## CoNiCuAl (P4mm)
MACE-MPA-0 (machine-learned potential) results
volume per atom: 11.8 Å3/atom

## GeBiSb3Te7 (P3m1), (11-20) biaxial strain, ε = -1.5%
HSE06@PBE results
remark: doubtful: the step to a band edge, which was taken from another method's bands, may not hold here
calculated lowest direct band-gap energy E_dir: 0.183 eV

## vanadium trichloride (VCl3), two-dimensional crystal
DFT (r2SCAN) results
E_vac − E_F: 6.29 eV

## V2Se5 (I4/mmm), 4 GPa
DFT (PBEsol) results
lattice parameter a: 6.385 Å
c: 10.47 Å
density ρ: 3.866 g/cm^3
avg. NN distance r_NN: 2.251 Å
shortest Se nearest-neighbour distance: 2.187 Å
maximum distance from Se to its first-shell neighbors: 2.298 Å